First-principles data

DFT-LDA predicts that Al2Ga2N2PAs (space group No. 6) has a theoretical electronic band gap of 0.00 eV. HSE06+D3 predicts that bromoform (CHBr3) (space group No. 173) (under 4.5 GPa pressure) has a theoretical electronic band gap of 4.69 eV. HSE06 hybrid DFT gives Cu2ZnGeS2Te2 (space group C2) (+1.2% biaxial strain in the (001) plane) a theoretical electronic band gap of 1.09 eV. HSE06+D3 gives hafnium trisulfide (space group No. 11) a theoretical electronic band gap of 1.93 eV. In experiments on it, the optical gap is 2.8 eV (ZrSe3 type, optical absorption). PBE0 predicts that ScGeNO2 (space group I212121) (on the lattice of ScHfNO2) has a theoretical electronic band gap of 2.14 eV. HSE06 hybrid DFT gives ordered Ba2.5Sr0.5LaCd4 (space group No. 139) (using the Ba5SrLa2In8 cell parameters) a theoretical electronic band gap of 0.00 eV. r2SCAN+rVV10 gives C10CdMn2O10 (space group No. 2) a theoretical electronic band gap of 3.30 eV. HSE06 hybrid DFT gives PdPt3Si4 (space group No. 2) (-4.5% strain along [100], no Poisson relaxation) a theoretical electronic band gap of 0.00 eV. HISS predicts that PtV2Ge4 (space group No. 166) (using the PtNi2Ge4 cell parameters) has a theoretical electronic band gap of 0.00 eV. mBEEF predicts that LuPtC2 (space group No. 129) has a theoretical electronic band gap of 0.00 eV. HSE06 hybrid DFT predicts that EuZnIn (space group No. 44) (+0.8% biaxial strain parallel to (001)) has a theoretical electronic band gap of 0.00 eV. HSE06 hybrid DFT predicts that Na2TlNbO4 (space group No. 121) (+1% biaxial strain parallel to (110)) has a theoretical electronic band gap of 4.55 eV.